Formula	Case	Functional	Remark	Result
intermediate in the aqueous cleavage of the Si-C bond of Si(OH)3-CH2CH2SiH3 (a cluster model of SiC or SiCO) by F⁻	3 further explicit waters, etchant at 1 mol/L, associative path; at this point: adduct	ωB97M-V/SMD//B3LYP-D4	-	Si-C Wiberg bond order (bond to the leaving group) 0.73; intrinsic atomic orbital charge on the central Si 1.81 e; intrinsic atomic orbital charge on the leaving C -0.72 e; Si-F Wiberg bond order (new bond) 0.39
chlorinated monoclinic HfO2(-111), with 2.3 terminal Cl and 6.9 bridging Cl per nm²	recoil ejection of Cl from the surface, PKA: Cl with 2 Cl–Hf bonds to the surface, depth from topmost atom: 0.69 Å, E_PKA = 6.276 eV, direction: outward normal, cell: 1.31 nm², temperature: 0 K, one trajectory	r2SCAN molecular dynamics	-	greatest force pulling the Cl back 2.52 eV/Å; rise of the Cl at the greatest force 0.79 Å; angle of its flight from the normal (as the Cl comes clear) 18 degrees; kinetic energy of its lateral motion (as the Cl comes clear) 0.09 eV; kinetic energy of the slab (as the Cl comes clear) 0.34 eV; largest displacement in the slab (as the Cl comes clear) 0.67 Å
a 5-layer stack of MoS2 in AbA BcB CbC BcB CaC stacking	sites lettered from the bottom, anions in capitals	r2SCAN+rVV10	not checked against measurements	valence band maximum relative to the vacuum above (at Γ) -5.583 eV; share of the valence band maximum on layer 1 from the bottom 4 %; share of the valence band maximum on layer 2 from the bottom 22 %; share of the valence band maximum on layer 3 from the bottom 35 %; share of the valence band maximum on layer 4 from the bottom 30 %; share of the valence band maximum on layer 5 from the bottom 9 %
amorphous InGaZnO4 of low density (4.75 g/cm³)	O atom (bonded to 3 In; 3.88 Å from the defect) at interstitial H (charge +1; as a hydroxyl; nearest metals In at 2.6 Å, In at 2.6 Å, Zn at 3.7 Å, Zn at 3.7 Å and Zn at 3.8 Å)	HSE06 on r2SCAN geometries	such values missed their lab check; a learned potential made the glass	quadrupole coupling C_Q of ¹⁷O 6.13 MHz
surface reaction NH2_ads → NH_ads + H_ads on single-crystal Ru(10-11)	-	r2SCAN+rVV10//rev-vdW-DF2	the same calculation in rev-vdW-DF2 missed its lab check	activation barrier from the adsorbed reactant 0.71 eV
surface reaction CHCHCHCHCHC_ads → CCHCHCHCHC_ads + H_ads on single-crystal Rh(111)	-	RPBE//rev-vdW-DF2	not checked against measurements	reaction energy (each species adsorbed separately) -0.20 eV
wurtzite ZnO with Cd on 25% of the cation sites	(0001) film at +1% biaxial strain, one quasi-random Zn36Cd12O48 cell	r2SCAN	not checked against measurements	lattice constant a 3.364 Å; lattice constant c 5.257 Å
gaseous Ir(EtCp)(CO)	name: carbonyl(ethylcyclopentadienyl)iridium	ωB97M-V//ωB97X-D3(BJ)	a ground state's spin is unsure	C 2p share of the orbital emptied by vertical ionization 34 %; Ir 5d share of the orbital emptied by vertical ionization 32 %; Ir 6s share of the orbital emptied by vertical ionization 26 %; share of the orbital emptied by vertical ionization that lies outside the free atoms' occupied shells 4 %; root-mean-square radius of the orbital emptied by vertical ionization 1.9 Å